formula; system; theory; remark; result
(101) face of α-cristobalite (SiO2) bearing 4.9 OCH3 groups per square nanometer; reaction OMe* + SiMe3(NMe2) → NMe2* + SiMe3(OMe) (SiMe3(NMe2) = (dimethylamino)trimethylsilane), 1.63 nm² supercell; HSE06-D3(BJ)//r²SCAN+rVV10; r2SCAN+rVV10 missed its lab check on barriers; transition-state energy relative to the separated reactants 1.42 eV
clean (0001) facet of Ru; "reaction Ru(cymene)(chd) → Ru(cymene)* + chd* (Ru(cymene)(chd) = (1,3-cyclohexadiene)(p-cymene)ruthenium) at a full inhibitor layer of acetic acid (bound by AcOH → C2H3O2* + ½ H2; 7.6 per nm²), less one molecule per cell,, 1.57 nm² supercell"; r²SCAN+rVV10; "not checked against measurements; a surface atom is drawn up, over an unknown barrier; from a constrained structure, not a true saddle; its electronic state is in doubt"; "transition-state energy relative to the separated reactants 6.77 eV; activation energy Ea referenced to the adsorbed state 7.34 eV; transition-state energy difference between the inhibited and uninhibited surfaces (inhibited − uninhibited, each at its best site) 9.57 eV"
amorphous Si3N4 with 4.3 NH2 and 4.3 NH per 100 Å² of surface; "reaction N-H* + HfCp2Me2 → N-Hf(C5H5)2Me* + CH4 (HfCp2Me2 = bis(cyclopentadienyl)dimethylhafnium) at a full inhibitor layer of acetylacetone (enol) (bound by Hacac + NH2* → C5H7O2* + NH3; 3.4 per nm²), 1.16 nm² supercell"; ωB97M-V//r²SCAN+rVV10; "not checked against measurements; from a constrained structure, not a true saddle; its edge-sharing tetrahedra may be unusually reactive; one patch of a glass that a learned potential made; the slab has a lower form"; "transition-state energy relative to the separated reactants 7.31 eV; activation energy Ea referenced to the adsorbed state 8.16 eV; transition-state energy difference between the inhibited and uninhibited surfaces (inhibited − uninhibited, each at its best site) 7.18 eV"
a-Al2O3 (7.2 OH/nm²); "reaction [C5H7O2]* + WCl5 → Cl* + [C5H7O2]WCl4* at a full inhibitor layer of acetylacetone (enol) (bound by Hacac + OH* → C5H7O2* + H2O; 3.6 per nm²), less one molecule per cell,, 1.11 nm² supercell"; HSE06-D3(BJ)//r²SCAN+rVV10; "not checked against measurements; a surface atom is drawn up, over an unknown barrier; from a constrained structure, not a true saddle; one patch of a glass that a learned potential made; the slab has a lower form"; "transition-state energy relative to the separated reactants -1.00 eV; activation energy Ea referenced to the adsorbed state 0.32 eV"
bare W(110); "reaction MoF6 → MoF5* + F* at a full inhibitor layer of pyridine (bound by pyridine → C5H4N* + ½ H2; 4.7 per nm²), less one molecule per cell,, 1.48 nm² cell"; optB88-vdW//r²SCAN+rVV10; "not checked against measurements; from a constrained structure, not a true saddle; the inhibitors move aside, over an unknown barrier; the top may be a constrained point on the way into the layer"; "transition-state energy relative to the separated reactants -2.01 eV; transition-state energy difference between the inhibited and uninhibited surfaces (inhibited − uninhibited, each at its best site) 0.70 eV"
bare TiN(100) slab; "reaction Hf(NMe2)4 → C8H23HfN4* + H* (by C-H scission, on the surface's metal atoms; Hf(NMe2)4 = tetrakis(dimethylamido)hafnium) at a full inhibitor layer of butanethiol (bound by BuSH → C4H9S* + ½ H2; 5.6 per nm²), 1.78 nm² supercell"; rev-vdW-DF2//r²SCAN+rVV10; "not checked against measurements; from a constrained structure, not a true saddle; the inhibitors move aside, over an unknown barrier; the reference layer relaxed to a lower form"; "transition-state energy relative to the separated reactants 5.29 eV; transition-state energy difference between the inhibited and uninhibited surfaces (inhibited − uninhibited, each at its best site) 6.80 eV"